First-principles data

compound & case & functional & Hf-N distance (bond that the reaction breaks) [Å] & Hf-N Mayer bond order (bond that the reaction breaks) & Si-Cl distance (bond that the reaction breaks) [Å] & Si-Cl Mayer bond order (bond that the reaction breaks) & Hf-Cl distance (bond that the reaction forms) [Å] & Hf-Cl Mayer bond order (bond that the reaction forms) \\
\hline
reactant complex of the gas-phase ligand exchange Hf(N(CH3)2)4 + SiCl4 → Hf(N(CH3)2)3Cl + SiCl3N(CH3)2 & singlet state & ωB97X-D3(BJ) & 2.33 & 0.41 & 2.14 & 0.94 & 2.83 & 0.29 \\